formula & system & theory & remark & core-level N 1s binding energy (from the vacuum level of the adsorbate-free surface, calibrated to one measured line) [eV] \\
\hline
amorphous HfO2 surface with OH at an areal density of 6.7 nm⁻² & N atom (bonded to 3 C; one of 2 alike) of intact adsorbed 1,3-dimethylimidazol-2-ylidene, θ = 0.84 nm⁻² & PBEsol ΔSCF on r2SCAN+rVV10 geometries & its lab check passed, but had no case like this; one small patch, and a learned potential made the glass & 405.74 \\